First-principles data

Calculations on the (01-12) surface of Ba4Ni2ScRuO12 [R3m] with r²SCAN+U (remark: may be polar) yield a γ_surf of 0.96 J m-2.
Calculations on the (102) surface plane of In1 Li1 Te4 Zn2 [I-4] with r²SCAN yield a γ_surf of 0.33 J m-2.
Calculations on the (213) surface plane of Be1 Cu3 Te4 [I-42m] with r²SCAN+rVV10 yield a γ_surf of 0.58 J m-2.
Calculations on the (110) surface plane of Fe1 Ni1 [Fd-3m] with GGA-PBEsol yield a γ_surf of 2.64 J m-2.
Calculations on the (10-10) surface plane of Ce2 H4 Se1 [R-3m] with r²SCAN yield a γ_surf of 0.79 J m-2.
With r²SCAN, we obtain for the (111) surface plane of Fe8 Nb1 Sn4 Ti3 [Pm-3m] a γ_surf of 1.93 J m-2.
Calculations on the (111) surface plane of Cr3 Fe1 O8 [Cmmm] with r²SCAN yield a γ_surf of 0.94 J m-2.
Calculations on the (130) surface plane of As1 S1 Sc1 [Cmcm] with r²SCAN yield a γ_surf of 0.58 J m-2.
Calculations on the (10-11) surface plane of hexagonal tantalum diboride with r²SCAN yield a γ_surf of 1.51 J m-2.
With r²SCAN, we obtain for the (211) surface plane of Hf9 Zn7 [Pm-3m] a γ_surf of 1.99 J m-2.
With r²SCAN, we obtain for the (130) surface of Sr2Cu2O5 [Pbam] a γ_surf of 1.02 J m-2.
Calculations on the (001) surface plane of Bi1 Mn2 O12 Sr3 Ti2 [Cc] with r²SCAN yield a γ_surf of 1.02 J m-2.
With r²SCAN, we obtain for the (001) surface plane of B3 Mn5 [I4/mcm] a γ_surf of 2.38 J m-2.
Calculations on the (131) surface plane of Co1 Ge2 La1 [Cmcm] with r²SCAN yield a γ_surf of 1.08 J m-2.
With r²SCAN, we obtain for the (001) surface plane of Mn2 O5 P1 [C2/c] a γ_surf of 0.78 J m-2.
Calculations on the (112) surface plane of C1 O4 Si1 [I-4] with r²SCAN yield a γ_surf of 1.17 J m-2.
With r²SCAN, we obtain for the (120) surface plane of O5 Rh1 Sr2 [Pna2₁] (remark: may be polar) a γ_surf of 0.75 J m-2.
Calculations on the (100) surface plane of Co1 Hf4 Pd11 [C2/m] with r²SCAN yield a γ_surf of 1.96 J m-2.
Calculations on the (001) surface plane of Co3 Ni1 Pt5 [I4mm] with r²SCAN yield a γ_surf of 1.64 J m-2.
Calculations on the (10-14) surface of Y2Mn3Al [R-3m] with r²SCAN yield a γ_surf of 1.51 J m-2.
With r²SCAN, we obtain for the (10-13) surface plane of Cr1 Mn3 Ti1 Zr1 [P6₃mc] a γ_surf of 2.04 J m-2.
Calculations on the (10-2) surface plane of Nb2 O9 V4 [P1] with r²SCAN yield a γ_surf of 1.53 J m-2.
Calculations on the (01-11) surface plane of C2 Re3 W1 [P3m1] with r²SCAN yield a γ_surf of 3.70 J m-2.
With r²SCAN+rVV10, we obtain for the (110) surface plane of Bi1 Mg1 Na1 Se1 Sr1 [P4/nmm] a γ_surf of 0.58 J m-2.
With r²SCAN, we obtain for the (10-10) surface of AlTi4N3 [P63/mmc] a γ_surf of 1.92 J m-2.
With r²SCAN, we obtain for the (10-13) surface of ZrTiMn3Si [P63mc] a γ_surf of 2.04 J m-2.
With r²SCAN, we obtain for the (10-11) surface of HfTiFe3Ga [R3m] a γ_surf of 2.25 J m-2.
With GGA-PBEsol, we obtain for the (100) surface plane of perovskite potassium metatantalate (remark: may be polar) a γ_surf of 1.43 J m-2.
Calculations on the (100) surface plane of Bi1 Cl8 Sb1 [Pnma] with r²SCAN+rVV10 yield a γ_surf of 0.10 J m-2.
With r²SCAN+rVV10, we obtain for the (110) surface plane of vanadium(IV) sulfide [I-4m2] (remark: perhaps lowered by a distortion) a γ_surf of 0.39 J m-2.
With r²SCAN+rVV10, we obtain for the (10-13) surface plane of magnesium telluride [P-3m1] a γ_surf of 0.20 J m-2.
Calculations on the (101) surface plane of L10 PtHg with r²SCAN yield a γ_surf of 0.88 J m-2.